DFT results

| Compound | Symmetry | System | Method | Remark | Result | experimental value |
|---|---|---|---|---|---|---|
| tialite (Al$_2$O$_5$Ti) | - | +2.4% strain along the [010] axis, no transverse cell relaxation | DFT-r2SCAN | - | energy relative to the unstrained cell 6.249 meV/atom; uniaxial stress, positive in tension 8.095 GPa | - |
| AgAl$_2$Ga$_4$HgY$_2$ | C222 | - | r2SCAN+D3(BJ)-ATM | - | formation energy -0.46 eV per atom | - |
| F$_4$RbY | P4/mmm | - | DFT (LDA) | - | volume 15.1 Å³ per atom | - |
| Ag2SnGeCl6 | R3 | - | B3PW91 | - | computed band gap 4.77 eV | - |
| Cu2HgSnSe3Te | Cm | - | DFT-HSE06 | doubtful | computed band gap 0.32 eV | - |
| Al$_3$P$_2$Sb | Cm | - | DFT-r2SCAN | - | computed smallest direct gap 1.178 eV | - |
| S$_3$Sn$_2$Sr | C2/m | - | DFT-r2SCAN | - | highest zone-centre vibration of the computed cell 246.6 cm⁻¹ | - |
| N$_3$Y$_4$ | I4/mmm | - | DFT-HSE06 | - | formation energy -1.52 eV per atom | - |
| CaAg2Zn2 | I4/mmm | - | DFT-HSE06 | - | computed band gap 0.00 eV | - |
| AsNa$_3$S$_4$ | Pmn2$_1$ | - | DFT-HSE06 | - | computed smallest direct gap 3.460 eV | - |
| TaAl2 | Cmmm | - | DFT-PBEsol | - | lowest optical phonon at the zone centre (negative if imaginary) 117.8 cm⁻¹ | - |
| GeI$_2$ | P3m1 | - | r2SCAN+rVV10 | - | density 5.085 g/cm³; mean distance to the nearest neighbour 3.000 Å; lattice constant a 4.222 Å; lattice constant c 20.72 Å; mean distance from the Ge site to its 6 nearest neighbours 3.000 Å | - |
| Ca$_2$NSbZn | P4/mmm | - | DFT-PBEsol | - | bulk modulus 70 GPa | - |
| B3 NTi | - | - | DFT-r2SCAN | - | bulk modulus 215 GPa | NTi (rock salt (B1), Fm-3m): bulk modulus 288 GPa |
| Au$_2$BaLaSn$_2$ | P$\bar{3}$m1 | [0001] axis strained uniaxially by +1% | DFT-r2SCAN | - | volume 29.1 Å³ per atom | - |
| CuZn$_4$ | I4/mmm | - | BEEF-vdW | - | density of states within about 0.2 eV of the Fermi level 0.304 states/eV per atom | - |
| SSe$_2$Zn$_3$ | Cmc2$_1$ | - | DFT (LDA) | - | volume 21.1 Å³ per atom | - |
| In$_4$S$_4$SeTe | Imm2 | - | DFT (LDA) | - | computed band gap 1.33 eV | - |
| I$_2$OSr$_2$ | Ibam | - | WC | - | formation energy -2.50 eV per atom | - |
| Mg$_4$OTe$_3$ | R3m | - | DFT-HSE06 | - | computed band gap 1.56 eV | - |
| CNi$_3$Ta$_8$ | P422 | lattice fixed to that of Ta$_8$Si$_3$C | DFT-r2SCAN | - | density of states within about 0.4 eV of the Fermi level 0.786 states/eV per atom | - |
| TiMoS3Se | P3m1 | - | DFT (LDA) | - | density of states within about 0.2 eV of the Fermi level 0.358 states/eV per atom | - |
| CdIn$_3$Mg$_2$Sc$_6$ | C2/m | +2.4% biaxial strain parallel to (100) | DFT-r2SCAN | without LO-TO splitting | highest zone-center phonon 286 cm⁻¹ | - |
| Ir$_5$Ru$_3$ | P4/mmm | - | DFT-HSE06 | - | formation energy -0.03 eV per atom | - |